First-principles data

AlCaCo2Si2 in Cmcm
functional: DFT-r2SCAN
density: 4.51 g/cm3
formation energy with respect to competing phases: 74 meV per atom
E_coh: 4.55 eV atom⁻¹
electronic DOS g(EF): 0.23 per eV per atom

WFeSi in Cmcm
functional: DFT-r2SCAN
density: 12.06 g/cm3
E_coh: 6.03 eV atom⁻¹
electronic DOS g(EF): 0.437 per eV per atom

CNNbW in Pmm2
functional: DFT-r2SCAN
density: 11.80 g/cm3
formation energy with respect to competing phases: 58 meV per atom
E_coh: 7.40 eV atom⁻¹
electronic DOS g(EF): 0.11 per eV per atom

MgOSr in P4/nmm, spin polarisation off
functional: DFT-r2SCAN
density: 2.84 g/cm3
E_coh: 3.95 eV atom⁻¹
electronic DOS g(EF): 0.497 per eV per atom

B3NO3 in P63/m
functional: DFT-r2SCAN
density: 3.28 g/cm3
formation energy with respect to competing phases: 206 meV per atom
E_coh: 6.56 eV atom⁻¹

Fe2MnO6Tc in R3
functional: r²SCAN+U
density: 5.62 g/cm3
formation energy with respect to competing phases: 22 meV per atom

Au2Rb2Sn in Fdd2
functional: DFT-r2SCAN
density: 6.64 g/cm3
formation energy with respect to competing phases: -31 meV per atom
E_coh: 2.71 eV atom⁻¹

ZrAu2AsP in P21/m
functional: r²SCAN+rVV10
density: 11.05 g/cm3
formation energy with respect to competing phases: 42 meV per atom
E_coh: 4.64 eV atom⁻¹
electronic DOS g(EF): 0.29 per eV per atom

S5SiSr2Zn in Pbca
functional: DFT-r2SCAN
density: 3.41 g/cm3
formation energy with respect to competing phases: 31 meV per atom
E_coh: 4.32 eV atom⁻¹

lithium nitrate in P6122
functional: DFT-r2SCAN
density: 1.33 g/cm3
formation energy with respect to competing phases: 60 meV per atom
E_coh: 3.95 eV atom⁻¹
experimental value: LiNO3 (R-3c): density = 2.38 g/cm³ (given as specific gravity)

AlGaO5Ti in P2/c, spin polarisation off
functional: r²SCAN+U
density: 4.34 g/cm3

NiMo3Te3 in C2/m
functional: vdW-DF-cx
density: 8.12 g/cm3
formation energy with respect to competing phases: 121 meV per atom
electronic DOS g(EF): 0.34 per eV per atom

MgCO3·5H2O in P-1
functional: r²SCAN+rVV10
density: 1.83 g/cm3
E_coh: 4.13 eV atom⁻¹

GeHf2O2 in C2/m
functional: DFT-r2SCAN
density: 10.68 g/cm3
formation energy with respect to competing phases: 58 meV per atom
E_coh: 6.96 eV atom⁻¹
electronic DOS g(EF): 0.10 per eV per atom

Ti4NiBe3 in Im-3m
functional: DFT-r2SCAN
density: 4.45 g/cm3
formation energy with respect to competing phases: 52 meV per atom
E_coh: 4.54 eV atom⁻¹
electronic DOS g(EF): 0.29 per eV per atom

FeGaGe2 in P-3m1
functional: DFT-r2SCAN
density: 6.68 g/cm3
formation energy with respect to competing phases: 184 meV per atom
E_coh: 3.69 eV atom⁻¹
electronic DOS g(EF): 0.49 per eV per atom